Calculated properties

When B$_3$O$_6$Sb (#5) is calculated with mTASK, the electron effective mass m* is 0.96 mₑ.